compound, case, method, remark, A_iso(¹⁷O) [MHz], ¹⁷O hyperfine coupling Axx (smallest-magnitude principal value) [MHz], principal ¹⁷O HFCC (middle in magnitude) [MHz], principal ¹⁷O hyperfine coupling constant of largest magnitude [MHz]
InGaZnO₄ in the amorphous phase, "O atom (neighbours Ga at 1.79 Å (which has 4 O), Ga at 1.85 Å (3 O), Zn at 1.95 Å (4 O); 3.06 Å from the defect) at an O vacancy holding one H (charge 0; as H on metal; the missing O was bonded to 1 Ga and 2 Zn; nearest metals Zn at 1.8 Å, Ga at 1.9 Å, Zn at 2.0 Å, Zn at 2.7 Å and Zn at 3.3 Å)", r²SCAN, not checked against measurements; a learned potential made the glass; it may ionize in a larger cell; this form is never the stable one in HSE06, -81.3, -73.7, -74.2, -96.1